Crystal & Symmetry & System & Functional & Remark & Result \\
\hline
a-InZnO (In:Zn = 1:1) & - & In atom (neighbours O at 2.07, 2.11, 2.16, 2.16 and 2.25 Å; nearest metal Zn at 2.91 Å; 5.29 Å from the defect) at an O vacancy (charge +1; the missing O was bonded to 2 In and 3 Zn; nearest metals Zn at 1.9 Å, In at 2.2 Å, Zn at 2.4 Å, Zn at 2.6 Å and In at 2.6 Å) & HSE06 on r²SCAN geometries & not checked against measurements; a learned potential made the glass; it may ionize in a larger cell; this method's Ga and In couplings were 30 to 70% too small in two measured radicals; the isotropic part lacks core polarization; this form is never the stable one in HSE06 & isotropic ¹¹⁵In hyperfine coupling 95.0 MHz; principal ¹¹⁵In hyperfine value (smallest in size) 92.0 MHz; principal ¹¹⁵In hyperfine value (middle in size) 92.0 MHz; principal ¹¹⁵In hyperfine value (largest in size) 102 MHz \\
reduced-density amorphous InGaZnO4 (ρ = 5.53 g cm⁻³) & - & Zn atom (bonded to 4 O; 3.84 Å from the defect) at an O vacancy holding one H (charge +1; as H on metal; the missing O was bonded to 2 In and 1 Ga; nearest metals In at 2.1 Å, In at 2.2 Å, Ga at 2.9 Å, Zn at 3.8 Å and Zn at 4.1 Å) & r2SCAN & such values missed their lab check; a learned potential made the glass & quadrupole coupling C_Q of ⁶⁷Zn -8.5 MHz; field-gradient asymmetry η 0.56 \\
a-InGaO (In:Ga = 1:2) & - & O atom (neighbours Ga at 1.81 Å (which has 4 O), In at 2.10 Å (6 O), In at 2.11 Å (6 O); 3.83 Å from the defect) at an O vacancy (charge +2; the missing O was bonded to 1 In and 2 Ga; nearest metals Ga at 1.8 Å, Ga at 2.2 Å, In at 2.7 Å, Ga at 3.5 Å and Ga at 3.5 Å) & r2SCAN & such values missed their lab check; a learned potential made the glass; includes a lasting rearrangement of the glass & quadrupole coupling C_Q of ¹⁷O 5.93 MHz; field-gradient asymmetry η 0.56 \\
amorphous In-Ga-Zn oxide (In:Ga:Zn = 3:2:1) & - & O atom (bonded to 1 In and 2 Ga; 2.62 Å from the defect) at an O vacancy (charge +2; the missing O was bonded to 3 In and 1 Ga; nearest metals Ga at 2.1 Å, In at 2.3 Å, In at 2.4 Å, In at 2.8 Å and Zn at 2.9 Å) & LAK on r²SCAN geometries & such values missed their lab check; a learned potential made the glass; includes a lasting rearrangement of the glass & quadrupole coupling C_Q of ¹⁷O 4.33 MHz \\
CH3N(CH2)NH2 adsorbed on Ru(0001) & - & - & rev-vdW-DF2 & - & shortest bond from adsorbate C to surface Ru 2.14 Å; shortest bond from adsorbate N to surface Ru 2.18 Å; longest C-N bond length within the adsorbate 1.49 Å; N-N bond length within the adsorbate 1.46 Å \\
rutile TiO2 & - & (110) film at -1% biaxial strain, space group Cmmm, the ideal rutile cell's axes a ≤ b & LDA & the same calculation in r2SCAN+rVV10 missed its lab check; its symmetry isn't settled; r2SCAN+rVV10 missed a lab check of how strain shifts anatase's soft mode; undoped rutile TiO2 comes out much too soft & soft-mode frequency along a 101 cm-1; soft-mode frequency along b 101 cm-1; soft-mode frequency along c 98 cm-1; soft-mode share of the ionic permittivity along a 0.77; soft-mode share of the ionic permittivity along b 0.77; soft-mode share of the ionic permittivity along c 0.35 \\
clean β-Si3N4(0001) surface & - & surface N atom (bonded to 2 Si, and to C of the adsorbate; 0.3 Å below the adsorbate-free surface's top heavy atom) beside intact adsorbed acetic acid, coverage 0.67 per nm² & r²SCAN on r²SCAN+rVV10 geometries & the surface is metastable, as it has a lower form; at best metastable, as a reacted form is lower & Bader charge of N (ground state) -1.91 e; Bader charge of N (with the core hole, counting its charge) -1.52 e \\
an extra Li atom in hydrogenated amorphous silicon carbonitride (SiCN:H) with 21% H & - & charge 0, mean over cells & r2SCAN & not checked against measurements; the glass is a bond-switching model; charge or spin leaves the guest in some cells; the guest binds to a flaw of the glass in some cells & barrier to migrate 10 Å from its lowest site 1.25 eV \\
the aqueous oxidation of the Ge-S bond of GeH2(OH)-SGeH3 (a cluster model of GeS2) by Br2 & - & 3 further explicit waters, etchant at 1 mol/L, multistep oxidation & LC-ωPBE-D3(BJ)/SMD//B3LYP-D4 & this method missed its lab check; no saddle was found, so a constrained structure stands in for it; in ωB97M-V/SMD it lies below a neighboring minimum, so is no barrier from that side & Gibbs energy of the first transition state relative to the separated reactants (S-Br forms, 25 °C) 25.2 kJ/mol; Gibbs energy of the fourth transition state relative to the separated reactants (Br-Br breaks, 25 °C) -23.2 kJ/mol \\
aqueous cleavage of the Si-H bond of Si(BH3⁻)(SiH3)(OH)-H (a cluster model of silicon with boron) by F⁻ & - & 3 further explicit waters, etchant at 1 mol/L, associative path & DLPNO-CCSD(T)/CBS//B3LYP-D4 plus ωB97M-V/SMD solvation & this method missed its lab check; continuum solvation is poor at so high a charge & Gibbs energy of the reactant complex relative to the separated reactants (25 °C) 25.9 kJ/mol; Gibbs energy of the first transition state relative to the separated reactants (Si-F forms, 25 °C) 114.8 kJ/mol; Gibbs energy of the intermediate relative to the separated reactants (adduct, 25 °C) 98.5 kJ/mol; Gibbs energy of the second transition state relative to the separated reactants (Si-H breaks and 2 H transfers, 25 °C) 116.6 kJ/mol; Gibbs energy of the product complex relative to the separated reactants (25 °C) -27.3 kJ/mol \\
OH⁻-induced Ge–Ge cleavage of GeF3-GeH3 in water (cluster model for Ge) & - & 3 further explicit waters, etchant at 1 mol/L, associative path & LC-ωPBE-D3(BJ)/SMD//B3LYP-D4 & this method missed its lab check; ωB97M-V's barriers for Ge and SiGe are far above those from measured etch rates & Gibbs energy barrier at 25 °C (largest rise from the reactants or any minimum reached first) 147.5 kJ/mol; log10 of the Eyring rate per bond in s⁻¹ (25 °C, 1 mol/L of etchant) -13.1 \\
Cl substituting for Al at the Σ3 (112)[1-10] symmetric tilt grain boundary in IrAl with the CsCl structure & - & one solute atom per 0.88 nm² & RPBE & not checked against measurements & Rice-Wang change in the work of separation per solute atom (negative if embrittling) (solute at its most stable site on either fracture surface) -4.09 eV \\
the gas-phase ligand exchange SiH2Cl2 + AlI3 → SiHCl2I + AlHI2 & - & - & CCSD(T)//ωB97X-D3(BJ) & not checked against measurements; its basis overbinds saddles with such heavy atoms, so the barrier is probably too low & activation enthalpy at 298 K (from separated reactants, singlet path) 78.5 kJ/mol \\
H-covered GaN(0001) & - & reaction Al(CH3)3(g) + H* → Al(CH3)2* + CH4(g) (exchange with a surface group; the molecule's C atom bonds to the surface group's H atom, and the rest of the molecule stays on the surface) at a surface Ga atom, H on three top atoms in four, 1.05 nm² cell & RPBE//r²SCAN+rVV10 & not checked against measurements; other bonds change too & activation barrier (from the start of the path) 1.73 eV; transition-state energy (relative to the separated reactants) 1.46 eV; reverse barrier (from the adsorbed products) 2.31 eV \\
TiI4 adsorbed on Si-terminated C54-TiSi2(111) & - & - & r²SCAN+rVV10//rev-vdW-DF2 & the same calculation in rev-vdW-DF2 missed its lab check; some starts fell apart, so it may be short-lived & adsorption energy (negative if bound) -1.43 eV; formation energy (against Ti(s), HI(g) and H2(g)) -6.20 eV \\
isolated Be⁰–W⁰ atom pair & - & lowest electronic state found, relative to the separate atoms & scalar-relativistic r²SCAN & not checked against measurements & interaction energy (0.15 Å apart) 8738.7 eV; interaction energy (0.2 Å apart) 4815.7 eV; interaction energy (0.25 Å apart) 2922.5 eV; interaction energy (0.3 Å apart) 1906.6 eV; interaction energy (0.35 Å apart) 1299.5 eV; interaction energy (0.4 Å apart) 908.8 eV \\
gas-phase dissociative ionization e⁻ + Hf(NEtMe)3 → Hf(NEtMe)2⁺ (rearranged) + NEtMe + 2 e⁻ & - & - & PBE0-D3(BJ)//ωB97X-D3(BJ) & not checked against measurements & thermochemical threshold energy at 0 K 8.96 eV \\
sinoite (disilicon dinitride oxide) & - & Al_Si defect, in its lowest form at each charge & HSE06 & not checked against measurements & relaxation volume (charge -1, Fermi level at the valence band top) 8.4 Å³; relaxation volume (charge -1, Fermi level at the conduction band bottom) -0.9 Å³; slope of the formation energy with tensile biaxial strain in the (001) plane (charge -1, Fermi level at the valence band top) -133 meV/%; slope of the formation energy with tensile strain under uniaxial stress along [100] (charge -1, Fermi level at the valence band top) -68 meV/% \\
clean Mo(110) & - & surface Mo atom (bonded to H and 10 Mo; level with the adsorbate-free surface's top heavy atom; one of 3 alike) beside reacted HBr (split into Br (on Mo) and H (on Mo)), coverage 0.89 per nm² & RPBE ΔSCF on r²SCAN+rVV10 geometries & other products may be lower & core-level Mo 3d5/2 binding energy (from the Fermi level, calibrated to one measured line) 227.72 eV; core-level Mo 3d5/2 binding-energy shift (relative to the substrate's own line) -0.17 eV \\
Ti-substituted Pca2₁ HfO2, 3.12% of cation sites & - & stress-free, one quasi-random Hf31TiO64 cell, uniform polarization reversal with oxygen crossing the cation planes, through Pbcm & r²SCAN+rVV10 & not checked against measurements & switching barrier 160.2 meV per formula unit; energy of the reversed state relative to the start, with the dopants left in place 0.0 meV per formula unit; spontaneous polarization (half the charge switched along c) 68.3 μC/cm² \\
Ir(111) bearing 3.9 terrace Br per nm² & - & etch step *IrBr + *Br → IrBr2(g) (the Ir is an adatom, and takes Br from the terrace), 1.02 nm² cell & rev-vdW-DF2//r²SCAN+rVV10 & not checked against measurements; its electronic state is in doubt & reaction energy (to the adsorbed products, before desorption) -0.11 eV \\
amorphous SiO2 with 4.1 OH per nm² & - & reaction O-[C3H9Si]* + Hf(MeCp)2Me(OMe) → O-Hf(MeCp)2(OMe)* + [C3H9Si]Me (Hf(MeCp)2Me(OMe) = methoxo(methyl)bis(methylcyclopentadienyl)hafnium) at a full inhibitor layer of (dimethylamino)trimethylsilane (bound by SiMe3(NMe2) + H* → SiC3H9* + C2H7N; 2.8 per nm²), 1.45 nm² cell, gas at 10 Pa & transition-state theory on rev-vdW-DF2//r²SCAN+rVV10 & not checked against measurements; from a constrained structure, not a true saddle; one patch of a glass that a learned potential made; the final products' energy is unknown; the slab has a lower form; with estimated vibrations & log10 of the net rate per site in s⁻¹, ignoring competing reactions (150 °C) -43.0; log10 of the net rate per site in s⁻¹, ignoring competing reactions (250 °C) -35.5; log10 of the net rate per site in s⁻¹, ignoring competing reactions (350 °C) -30.4 \\
a shorted capacitor of wurtzite AlN (0001) between Nb-ended NbN(111) electrodes & - & 8 cation planes thick, rock-salt NbN strained to fit the film, abrupt single-domain model & self-consistent HSE06 on r²SCAN+rVV10 geometries & not checked against measurements; an electrode reconstructed; a hybrid is unreliable in the metal & out-of-plane electric field in the film (negative if it opposes the polarization) -3.0 MV/cm \\
organosilicate glass (SiCOH) with 25% of the bridging O atoms replaced by CH2 (Si32C16O48H32 supercell) & - & one HCl molecule, at one cell's bottleneck, centred 2.03 Å from the nearest atom of the undisturbed glass, closest contact H to O 1.89 Å & PBE0-D3(BJ) on r²SCAN+rVV10 geometries & not checked against measurements; the glass is a bond-switching model; what the saddle joins is unconfirmed; the barrier is only a lower bound for its path & barrier to permeation (highest point of the easiest path through the glass, relative to the free gas) 0.27 eV; barrier to diffusion (highest point of the easiest path through the glass, relative to the lowest site) 0.77 eV \\
Si0.5Ge0.5(100)-(2×1) at 1 ML H coverage (one H on each dimer atom) & - & band of the Ge-H stretch of GeH bonded to Ge and two Si (one mode per cell) at the reacting site after the step Si-H* + HfCl4 → Si-HfCl3* + HCl, 1.2 nm² cell & rev-vdW-DF2 & not checked against measurements; one random arrangement of the alloy; the product may have lower forms & infrared intensity (per cell, field normal to the surface) 12 km/mol \\
non-crystalline In–Ga–Zn oxide with [In]:[Ga]:[Zn] = 4:1:1 & - & In atom (bonded to 6 O at 2.11 to 2.40 Å), defect-free, quenched sample 3 & r2SCAN & such values missed their lab check, which had only other elements; a learned potential made the glass & quadrupole coupling C_Q of ¹¹⁵In 81 MHz; field-gradient asymmetry η 0.79 \\
zincite (zinc(II) oxide) & - & N_O defect, charge -1 & HSE06 & - & distance from N to Zn (the 3 nearest Zn) 1.91 Å; stretching force constant between N and Zn (the 3 nearest Zn) 10.6 eV/Å²; distance from N to Zn (the 4th nearest Zn) 1.92 Å; stretching force constant between N and Zn (the 4th nearest Zn) 10.0 eV/Å² \\
Cu & Fm-3m & cleavage through a sheet of Bi on Cu sites in the (111) plane, 4.52 Bi per nm² or 1 per 4 primitive cells of the plane, neutral cell, cut between atomic planes 2.06 Å apart & r2SCAN & not checked against measurements; the guests by themselves already part the crystal & relaxed work of separation (both faces together) 0.959 J/m² \\
gas-phase dissociative electron attachment e⁻ + tBuF → CH3CFCH3⁻ + CH3 & - & parent molecule: tert-butyl fluoride & B2GP-PLYP-D3(BJ)//ωB97X-D3(BJ) & not checked against measurements & thermochemical threshold energy at 0 K 3.64 eV \\
amorphous In-Ga-Zn oxide (In:Ga:Zn = 10:1:1) & - & In atom (with a share of the trapped electrons; neighbours O at 2.07, 2.08 and 2.20 Å; nearest metal Zn at 3.06 Å; 2.7 Å from the defect) at interstitial H (charge -1; as a hydroxyl; nearest metals In at 2.6 Å, In at 2.6 Å, In at 2.6 Å, In at 2.7 Å and In at 3.4 Å) & HSE06 on r²SCAN geometries & such values missed their lab check, which had only other elements; a learned potential made the glass; it may ionize in a larger cell; metals trap two of the electrons, and in HSE06 such forms are almost never as stable as charge +1 & quadrupole coupling C_Q of ¹¹⁵In 254 MHz; field-gradient asymmetry η 0.42 \\
substrate-free HfO2 film 8 cation layers thick, cut parallel to the (100) plane of the tetragonal P42/nmc crystal & - & indexed on a 3.6 × 3.6 × 5.2 Å cell, 1×2 cell, bare & r²SCAN+rVV10 & not checked against measurements; it may have no barrier to the lower form; only metastable; the k-mesh can miss a band edge & ionisation energy (face with the higher vacuum level) 6.18 eV; ionisation energy (face with the lower vacuum level) 5.71 eV; electron affinity (face with the higher vacuum level) 2.44 eV; electron affinity (face with the lower vacuum level) 1.97 eV; theoretical band gap (counting any surface states) 3.75 eV \\
a 5-atom Ag cluster on 4H-SiC(0001), with one H on each top Si atom & - & lowest form found, unreacted with the surface & r²SCAN+rVV10 & this method missed its lab check; the flat form isn't level & binding energy per atom against isolated adatoms (positive if bound) 1.20 eV; energy to detach one atom as an isolated adatom 1.50 eV; energy per atom relative to the bulk metal 1.60 eV; binding energy per atom against free atoms (positive if bound) 1.57 eV; energy to split into adsorbed clusters of 3 and 2 atoms 1.65 eV \\